Simulation summary

compound, space group, method, result
Y2Fe2Si2C, "C2/m, #12", r2SCAN meta-GGA, √⟨u²⟩ per Cartesian component for Y at 0 K 0.036 angstrom; √⟨u²⟩ per Cartesian component for Fe at 0 K 0.038 angstrom; √⟨u²⟩ per Cartesian component for Si at 0 K 0.048 angstrom; √⟨u²⟩ per Cartesian component for C at 0 K 0.056 angstrom
HgSb2, "P-3m1, #164", PBEsol + SOC, resistivity temperature coefficient α at 300 K 0.34 % per K; electrical resistivity at 77 K 5.1 μΩ cm; lowest 8 nm nanowire resistivity among the three axes at 300 K 43 μΩ cm; current-weighted MFP at 300 K 7.5 nm; Drude relaxation time at 300 K 6.3 fs; κel at 300 K from the Wiedemann–Franz relation 32 W m-1 K-1
MnZr(BO3)2, "R-3, #148", r2SCAN+U and HSE06, static εr 13.2
Ba2SnS4, "P21/c, #14", r2SCAN+rVV10, phonon free energy Fph(50 K) 29 meV per atom; phonon free energy Fph(100 K) 24 meV per atom; phonon free energy Fph(200 K) 1 meV per atom; phonon free energy Fph(298 K) -32 meV per atom; phonon free energy Fph(600 K) -178 meV per atom; phonon free energy Fph(1000 K) -430 meV per atom